DFT results

Be2AlF7 in P21; r2SCAN+rVV10; mean atomic volume 11.6 Å3/atom